compound & case & theory & remark & result \\
\hline
clean W(110) single-crystal surface & ordered monolayer of the phosphonic acid C2H7O3P (R-PO(OH)2 → RPO3H* + ½ H2, R = ethyl), surface density 4.72 molecules per nm², 1 in each cell & r2SCAN+rVV10 on rev-vdW-DF2 geometries & this kind of calculation missed its lab check; such changes were mostly too negative & coating-induced work function change -3.25 eV \\
pristine (001) facet of C54-type TiSi$_2$ & surface Ti atom (bonded to 8 Si; 0.1 Å below the surface's top heavy atom; one of 8 alike) & r2SCAN ΔSCF on r2SCAN+rVV10 geometries & its lab check passed, but had no case like this; the thin slab distorts; the surface is metastable, as it has a lower form & Ti 2p3/2 relative binding energy (substrate line set to zero) 0.38 eV; initial-state contribution to the substrate-referenced titanium 2p3/2 binding-energy shift 0.75 eV; ΔBE_final(Ti 2p3/2) vs. substrate peak -0.37 eV \\